First-principles data

Calculations on an O atom (bonded to 3 In and 1 Zn; 3.14 Å from the defect) at an O vacancy holding one H (charge +1; as H on metal; the missing O was bonded to 1 In and 2 Zn; nearest metals Zn at 1.5 Å, Zn at 1.6 Å, In at 2.5 Å, Ga at 2.9 Å and Zn at 3.4 Å) in low-density non-crystalline InGaZnO4 (mass density 5.53 g/cm³) with HSE06 on r2SCAN geometries (remark: such values missed their lab check; a learned potential made the glass) yield a ¹⁷O quadrupole coupling C_Q (eQV_zz/h) of 3.24 MHz.